DFT results

Calculations on an In atom (bonded to 6 O; to 5 O without the defect; 2.86 Å from the defect) at interstitial H (charge -1; as a hydroxyl; nearest metals Ga at 2.3 Å, Ga at 2.5 Å, In at 2.6 Å, Ga at 2.6 Å and In at 2.9 Å) in non-crystalline In-Ga oxide of metal composition In:Ga = 1:1 with r2SCAN meta-GGA (remark: not checked against measurements; a learned potential made the glass; metals trap two of the electrons, and in HSE06 such forms are almost never as stable as charge +1; includes a lasting rearrangement of the glass; without the cell's charged background, about 0.2 eV higher per unit of positive charge; with the core hole its sign may differ) yield a ΔE_B(In 1s, initial state) with respect to the pristine-film In average of -0.15 eV and an In 1s binding energy shift in the initial-state approximation, relative to the same atom without the defect of -0.03 eV.